Simulation summary

AlPSeS3 [P1] was studied in r2SCAN, where its electron effective mass equals 0.83 electron masses.
Within r2SCAN, Y2V4Al3C3 [C2/c] is found to have a volume of 14.2 Å³ per atom.
Within r2SCAN, Sc4AuZnGa2 [R-3m] is found to have a quadrupole coupling size (Ga) of 0.899 MHz and a highest NQR line (Ga) of 0.449 MHz.
Within r2SCAN, RuAl8 [I4/mmm] is found to have an interband ε2 (3 eV) of 21 and an interband ε2 (5 eV) of 7.4.